Computed values

gas-phase ligand exchange Rh(EtCp)(chd) + AlH3 → RhH(chd) + AlH2(EtCp), chd: 1,3-cyclohexadiene by ωB97X-D3(BJ) -> Rh-C distance (reacting bond in the first reactant) 2.21 Å, Rh-C Mayer bond order (reacting bond in the first reactant) 1.84, Hirshfeld charge on the Rh in the first reactant 0.33 e, Al-H distance (reacting bond in the second reactant) 1.59 Å, Al-H Mayer bond order (reacting bond in the second reactant) 0.95, Hirshfeld charge on the Al in the second reactant 0.49 e